Mg6PdGa2 [P-62m] was studied in DFT-r2SCAN, where its colour CIELAB (L*) equals 91, its colour CIELAB (a*) equals 0.00, its colour CIELAB (b*) equals 2 and its colour CIELAB (C*) equals 2.
Within DFT-r2SCAN, ZnNi$_2$La$_2$ [Cmmm, No. 65] is found to have a colour CIELAB (L*) of 82, a colour CIELAB (a*) of 2, a colour CIELAB (b*) of 3 and a colour CIELAB (C*) of 4.
Within DFT-r2SCAN, Sn$_2$Ba [I4$_1$/amd, No. 141] is found to have a colour CIELAB (L*) of 68, a colour CIELAB (a*) of -3, a colour CIELAB (b*) of -4 and a colour CIELAB (C*) of 5.
Within DFT-r2SCAN, Ti$_3$Tb$_2$Si$_4$ [P4$_1$2$_1$2, No. 92] is found to have a colour CIELAB (L*) of 74, a colour CIELAB (a*) of -1, a colour CIELAB (b*) of 3 and a colour CIELAB (C*) of 3.
CuYCaSi$_3$ [Fmmm, No. 69] was studied in DFT-r2SCAN, where its colour CIELAB (L*) equals 73, its colour CIELAB (a*) equals -2, its colour CIELAB (b*) equals 5 and its colour CIELAB (C*) equals 5.
Zn$_2$PdMgY$_4$ [R-3m, No. 166] was studied in DFT-r2SCAN, where its colour CIELAB (L*) equals 75, its colour CIELAB (a*) equals 1, its colour CIELAB (b*) equals -1 and its colour CIELAB (C*) equals 1.
Pt$_2$BaGeSi [P4/nmm, No. 129] was studied in DFT-r2SCAN, where its colour CIELAB (L*) equals 82, its colour CIELAB (a*) equals -3, its colour CIELAB (b*) equals 9 and its colour CIELAB (C*) equals 10.
RuCoMn$_4$ [Cmmm, No. 65] was studied in DFT-r2SCAN, where its colour CIELAB (L*) equals 81, its colour CIELAB (a*) equals 2, its colour CIELAB (b*) equals -1 and its colour CIELAB (C*) equals 3.
Within DFT-r2SCAN, Pd9Al2Sb [P4/mmm] is found to have a colour CIELAB (L*) of 83, a colour CIELAB (a*) of 0.00, a colour CIELAB (b*) of -1 and a colour CIELAB (C*) of 1.
Within DFT-r2SCAN, In$_3$Zn$_4$AgSr$_2$ [P-4m2, No. 115] is found to have a colour CIELAB (L*) of 84, a colour CIELAB (a*) of -1, a colour CIELAB (b*) of 9 and a colour CIELAB (C*) of 9.
Within DFT-r2SCAN, GaRhTi$_2$ [Cmmm, No. 65] is found to have a colour CIELAB (L*) of 80, a colour CIELAB (a*) of -2, a colour CIELAB (b*) of 6 and a colour CIELAB (C*) of 6.
Within DFT-r2SCAN, cubic perovskite barium ruthenate is found to have a colour CIELAB (L*) of 45, a colour CIELAB (a*) of 1, a colour CIELAB (b*) of -21 and a colour CIELAB (C*) of 21.
IrZrLa$_2$P$_2$O$_2$ [P-4m2, No. 115] was studied in DFT-r2SCAN, where its colour CIELAB (L*) equals 59, its colour CIELAB (a*) equals 0.00, its colour CIELAB (b*) equals -10 and its colour CIELAB (C*) equals 10.
Within DFT-r2SCAN, Y2NiIn2Sn4 [Cmmm] is found to have a colour CIELAB (L*) of 78, a colour CIELAB (a*) of 2, a colour CIELAB (b*) of -1 and a colour CIELAB (C*) of 3.
GaAg$_3$Ca$_4$ [Pmm2, No. 25] was studied in DFT-r2SCAN, where its colour CIELAB (L*) equals 85, its colour CIELAB (a*) equals -3, its colour CIELAB (b*) equals 5 and its colour CIELAB (C*) equals 6.
Within DFT-r2SCAN, Zr6ZnSn [Pm-3] is found to have a colour CIELAB (L*) of 83, a colour CIELAB (a*) of 1, a colour CIELAB (b*) of 3 and a colour CIELAB (C*) of 3.
InPt$_3$Mg$_2$ [P-3m1, No. 164] was studied in DFT-r2SCAN, where its colour CIELAB (L*) equals 80, its colour CIELAB (a*) equals 6, its colour CIELAB (b*) equals 1 and its colour CIELAB (C*) equals 6.
Within DFT-r2SCAN, CrMoW$_6$ [P4/mmm, No. 123] is found to have a colour CIELAB (L*) of 79, a colour CIELAB (a*) of 0.00, a colour CIELAB (b*) of -2 and a colour CIELAB (C*) of 2.
NbScB$_3$ [Cmcm, No. 63] was studied in DFT-r2SCAN, where its colour CIELAB (L*) equals 73, its colour CIELAB (a*) equals -1, its colour CIELAB (b*) equals 1 and its colour CIELAB (C*) equals 1.
Al$_5$PtZr [P4/mmm, No. 123] was studied in DFT-r2SCAN, where its colour CIELAB (L*) equals 76, its colour CIELAB (a*) equals 2, its colour CIELAB (b*) equals 3 and its colour CIELAB (C*) equals 4.
Within DFT-r2SCAN, Ca2MgPd4Sb3 [P-4m2] is found to have a colour CIELAB (L*) of 76, a colour CIELAB (a*) of -2, a colour CIELAB (b*) of 15 and a colour CIELAB (C*) of 15.
Nb$_2$B$_3$ [Cmcm, No. 63] was studied in DFT-r2SCAN, where its colour CIELAB (L*) equals 78, its colour CIELAB (a*) equals 0.00, its colour CIELAB (b*) equals 3 and its colour CIELAB (C*) equals 3.
Within DFT-r2SCAN, RuNb$_7$ [I4/mmm, No. 139] is found to have a colour CIELAB (L*) of 84, a colour CIELAB (a*) of -1, a colour CIELAB (b*) of 3 and a colour CIELAB (C*) of 3.
Within r2SCAN+rVV10, MgLa$_3$Sr$_3$Te$_8$ [R-3m, No. 166] is found to have a colour CIELAB (L*) of 55, a colour CIELAB (a*) of -2, a colour CIELAB (b*) of -9 and a colour CIELAB (C*) of 9.